Computed values

## rutile SnO2 (P4_2/mnm, tetragonal), Ir-for-Sn substitution (Ir_Sn), charge +1, spin 1, about D2h symmetry, nucleus: Sn with 6 O at 2.05 to 2.15 Å, 3.73 Å from the atom with the most spin, mean of 4 alike
HSE06 hybrid DFT results
remark: the isotropic part lacks core polarization
principal ¹¹⁹Sn hyperfine value (smallest in size): 1.42 MHz
principal ¹¹⁹Sn hyperfine value (middle in size): 6.88 MHz
principal ¹¹⁹Sn hyperfine value (largest in size): 7.04 MHz